Computed values

| crystal | symmetry | system | theory | remark | result |
|---|---|---|---|---|---|
| aqueous conversion of [Zn(CH2N5)(H2O)5]⁺ (octahedral, singlet, ligand bound by 1 ring N) to [Zn(CH2N5)(H2O)3]⁺ (tetrahedral, singlet, ligand bound by 1 ring N) | - | balanced by liquid water; ligand, in any protonation state: 5-aminotetrazolate | r2SCAN-D4/SMD//B3LYP-D4 with no outer waters | not checked against measurements | standard Gibbs free energy change at 25 °C 27.4 kJ mol⁻¹ |
| organosilicate glass (SiCOH) with two methyl groups to three Si (modelled as Si27C18O45H54) | - | one H2 molecule, at one cell's lowest site, centred 2.69 Å from the nearest atom of the undisturbed glass, closest contact H to H 2.53 Å, at rest | r2SCAN+rVV10 | the glass is a bond-switching model | highest harmonic frequency of the guest (host atoms fixed) 4360 cm⁻¹; 2nd highest harmonic vibrational wavenumber of the guest in the rigid glass 250 cm⁻¹; 3rd highest harmonic frequency of the guest (host atoms fixed) 210 cm⁻¹; 4th highest harmonic eigenfrequency of the guest with the glass immobilised 180 cm⁻¹; 5th highest harmonic eigenfrequency of the guest with the glass immobilised 170 cm⁻¹; 6th highest harmonic eigenfrequency of the guest with the glass immobilised 120 cm⁻¹ |
| non-crystalline In–Ga–Zn oxide with [In]:[Ga]:[Zn] = 3:1:1 | - | metal with a share of the trapped electrons at an O vacancy holding one H (charge -1; with two electrons trapped on metals) | LAK on r2SCAN geometries | such values missed their lab check; a learned potential made the glass; most sites may ionize in a larger cell; some sites include a lasting rearrangement of the glass; most sites are probably less stable than at charge +1 | mean absolute ⁷¹Ga quadrupolar coupling constant C_Q over 5 sites where that atom is Ga 23.7 MHz; absolute ⁷¹Ga C_Q (lowest of 5 sites where that metal is Ga) 17.0 MHz; maximum absolute ⁷¹Ga quadrupolar coupling constant C_Q among 5 sites where that atom is Ga 36.3 MHz; standard deviation (1σ) of the magnitude of the ⁷¹Ga quadrupolar coupling constant C_Q over 5 sites where that atom is Ga 7.6 MHz |
| monoclinic ZnGaInO4 | #10 | zinc–silicon defect pair (Zn_Ga–Si_Ga), Ga and Zn ordered in rows, charge +1, spin 1/2, about C1 symmetry, nucleus: O with 2 Ga at 1.91 to 2.14 Å and 2 Zn at 1.98 to 2.01 Å, 2.64 Å from the atom with the most spin | HSE06 hybrid DFT | - | principal component of A(¹⁷O) with the smallest absolute value -0.32 MHz; ¹⁷O principal hyperfine coupling constant (middle by magnitude) -0.39 MHz; ¹⁷O A-tensor eigenvalue of largest magnitude -33.9 MHz; core-polarization contribution to the ¹⁷O isotropic hyperfine coupling constant 9.28 MHz |
| amorphous SiO2 with a surface OH density of 4.1 nm⁻² | - | band of the symmetric Si-Cl stretch of Cl bonded to Si (mixed with the torsion of OH bonded to Si; skeletal bend at Si bonded to two Cl and two O; one mode per cell) at the reacting site after the step O-H* + O-SiCl3* → (O)2SiCl2* + HCl (earlier: SiCl4 binds at O-H and loses Cl as HCl), cell area 1.5 nm² | rev-vdW-DF2 | one small patch, and a learned potential made the glass; the product may have lower forms | average interatomic distance in the bonds that stretch 2.031 Å |
| a-Al2O3 (7.2 OH/nm²) | - | reaction O-H* + Ta(NMe2)5 → O-Ta(NMe2)4* + HNMe2 (Ta(NMe2)5 = pentakis(dimethylamido)tantalum), 1.11 nm² surface unit cell, gas-phase pressure of 10 Pa | transition-state theory on HSE06-D3(BJ)//r2SCAN+rVV10 | r2SCAN+rVV10 missed its lab check on sticking probabilities; one patch of a glass that a learned potential made; other bonds change too; the slab has a lower form | log10 of the backward rate constant (s⁻¹) at 250 °C 4.6; log10 of the reaction probability per surface collision at 250 °C 0.0 |
| BHBr2 adsorbed on the Mo(110) surface | - | - | detailed balance with unit sticking on rev-vdW-DF2 | this method missed its lab check on binding energies; some starts fell apart, so it may be short-lived | log10 k_des(200 °C) in s⁻¹ -12.0; log10 k_des(300 °C) in s⁻¹ -7.0; log10 k_des(400 °C) in s⁻¹ -3.5 |
| RhCl(NH2)⁻(g) → Rh(NH2)⁻(g) + Cl(g) | - | - | ωB97M-V//ωB97X-D3(BJ) | not checked against measurements; spin-contaminated | fragmentation energy at 0 K 5.10 eV |
| reactant-side complex (HfCl4 + Si(NH2)(OSiH3)3 → Hf(NH2)Cl3 + SiCl(OSiH3)3, gas phase) | - | singlet; second reactant: a molecular model of an amino group on oxide; surface modeled: silicon oxynitride | r2SCAN-D4//ωB97X-D3(BJ) | not checked against measurements | ΔH(298 K) relative to separated reactants -108.5 kJ mol⁻¹ |
| clean Pt(111) surface | - | reaction BuSH → C4H9S* + H* (by C-H scission; BuSH = butanethiol), 1.07 nm² surface unit cell, gas-phase pressure of 10 Pa | transition-state theory on r2SCAN+rVV10 | this method missed its lab check on sticking probabilities; its electronic state is in doubt; with estimated vibrations | log10 of the prefactor of the reaction from the adsorbed state in s⁻¹ at 250 °C 12.7; log10 of the first-order rate constant for reaction of the adsorbed species, in s⁻¹, at 250 °C 5.1 |
| otherwise clean Si(001)-2×1 at ε∥ = +3.0% | - | reaction BH2* → BH* + H* (decomposition of an adsorbed fragment; the group's H moves to a surface Si atom that is three or more bonds from its site, and its B atom bonds to a surface Si atom that is two bonds from its site) at the two atoms of one dimer (Si-BH2 and Si-H), 2.51 nm² surface cell | rev-vdW-DF2//r2SCAN+rVV10 | r2SCAN+rVV10 missed its lab check on barriers; a bare dimer is flat rather than buckled in some state; a spin crossing wasn't calculated; on this stretched face a flat dimer may be lower; the surface rearranged as it relaxed | activation energy Ea 2.07 eV |
| amorphous GeS2 network | - | reaction S-S + HF → S-F + H-S of one molecule with one S-S bond, at one 2.05 Å bond picked as typical, with the attacked S bonded to 1 S and 1 Ge, and the leaving S to 2 S at an angle of 107° to the bond | r2SCAN+rVV10 | this method missed its lab check on reaction energies; a learned potential made the glass | Gibbs free energy of reaction at 25 °C with each gas at 1 bar 1.69 eV; Gibbs free energy of reaction at 400 °C with each gas at 1 bar 2.19 eV; Gibbs free energy of reaction at 900 °C with each gas at 1 bar 2.81 eV |